Compound  System  Functional  Remark  Result
low-density a-InGaZnO₄ (ρ = 5.24 g/cm³)  O atom (bonded to 1 In and 2 Ga; 3.67 Å from the defect) at an O vacancy (charge 0; the missing O was bonded to 2 Ga and 1 Zn; nearest metals Zn at 1.4 Å, Ga at 1.7 Å, Ga at 2.8 Å, Ga at 3.6 Å and In at 3.7 Å)  HSE06 on r2SCAN geometries  such values missed their lab check; a learned potential made the glass  quadrupole coupling C_Q of ¹⁷O 4.77 MHz
amorphous SiO2 with 4.1 Si-CH3 per nm²  O atom (in C5H2F6O2; bonded to C, and to Si of the surface; accepting an H bond from O) of reacted hexafluoroacetylacetone (enol) (turned into C6H5F6O2 (with CH3 from the slab, on Si)), coverage 0.69 per nm²  r2SCAN on r2SCAN+rVV10 geometries  one small patch, and a learned potential made the glass; other products may be lower  Bader charge of O (ground state) -1.40 e; Bader charge of O (with the core hole, counting its charge) -0.80 e; adsorbate's gain of Bader electrons with the core hole (which overstates the charge transfer) 0.30
Pca2₁ HfO₂  (011) film at -3% biaxial strain, lowest unconstrained path found for polarization reversal in 32 formula units  HSE06 on r2SCAN+rVV10 geometries  not checked against measurements; the path passes a structure below both polar states  switching barrier 17.9 meV per formula unit
dissociation of adsorbed CH₃CH₂CHC into adsorbed CH₃CHCHC and H on Ru(10-11)  -  rev-vdW-DF2  not checked against measurements  reaction energy (each species adsorbed separately) -0.50 eV
Si(100)-2×1 with the dangling bond of every dimer atom saturated by one H  etch step (*O)(*Si)(*SiH)SiH + F2(g) → (*O)(*SiH)SiHF + *SiF (F2 breaking the Si-Si back bond; O inserted in one of its back bonds), 1.18 nm² cell  HSE06-D3(BJ)//r2SCAN+rVV10  its k-points omit Γ, so the gap may be too wide  calculated gap of the thin slab with its surface states (before the step) 2.29 eV; highest occupied level of the slab (before the step, relative to vacuum) -5.59 eV; lowest unoccupied level of the slab (before the step, relative to vacuum) -3.31 eV; calculated gap of the thin slab with its surface states (after the step, with any gaseous product gone) 2.29 eV; highest occupied level of the slab (after the step, with any gaseous product gone, relative to vacuum) -5.73 eV; lowest unoccupied level of the slab (after the step, with any gaseous product gone, relative to vacuum) -3.44 eV
surface reaction Mo(acac)2(ads) + H(ads) → Mo(acac)(ads) + Hacac(ads) on Mo(110)  Hacac: acetylacetone (enol), acac: acetylacetonate  rev-vdW-DF2  this method missed its lab check; a lower path, on which other bonds change too, may exist; only an estimate, as no saddle converged  activation barrier from the separately adsorbed reactants 3.10 eV